Simulation summary

YCuZrS4 (Imma), at 300 K; r2SCAN meta-GGA; intragrain lattice thermal conductivity along a for a grain size of 100 nm 2.0 W/m-K; intragranular κ_lat along the b axis (grain size 100 nm) 1.7 W/m-K; lattice thermal conductivity κ_L of an individual 100 nm crystallite along the c axis 1.6 W/m-K
Al2 P2 Sr1 (P63/mmc), calculated at 300 K; r2SCAN meta-GGA; intragrain lattice thermal conductivity along a for a grain size of 100 nm 8.2 W/m-K; intragranular κ_lat along the b axis (grain size 100 nm) 8.2 W/m-K; lattice thermal conductivity κ_L of an individual 100 nm crystallite along the c axis 3.4 W/m-K
Ag2 Mn1 S4 Sn1 (I-4), calculated at 300 K; r2SCAN meta-GGA; intragrain lattice thermal conductivity along a for a grain size of 100 nm 0.62 W/m-K; intragranular κ_lat along the b axis (grain size 100 nm) 0.62 W/m-K; lattice thermal conductivity κ_L of an individual 100 nm crystallite along the c axis 0.55 W/m-K
Ni2PdF6 (P-31m), at 300 K; r2SCAN+U; intragrain lattice thermal conductivity along a for a grain size of 100 nm 6.8 W/m-K; intragranular κ_lat along the b axis (grain size 100 nm) 6.8 W/m-K; lattice thermal conductivity κ_L of an individual 100 nm crystallite along the c axis 5.7 W/m-K